compound & space group & case & method & density of states within about 0.2 eV of the Fermi level [states/eV per atom] \\
\hline
cubic ZnRhSc2 (110) & Fm-3m, No. 225 & d_slab = 4.6 Å & r²SCAN+rVV10 & 1.013 \\
tetragonal VTi2Si2 & P4/mbm, No. 127 & - & vdW-DF2 & 0.572 \\
tetragonal GaRu4Ti5 (110) & P4/mmm, No. 123 & d_slab = 8.7 Å & LDA & 0.791 \\
Pt2B & - & slab model of the (010) surface, thickness ~8 Å, Au replacing the outermost Pt atoms & PBEsol & 0.334 \\
Mg2ZrRh & I4/mmm & (100) surface, 8.6 Å film & HISS & 0.605 \\
monoclinic BiTeSe4 & P2/m, No. 10 & 2D sheet, number of layers: 4 & rVV10 & 0.566 \\
Sc4Au3Ge & R-3m & - & LDA & 0.754 \\
tetragonal NiRuLaAs2 & P4/nmm, No. 129 & - & r²SCAN-L & 0.596 \\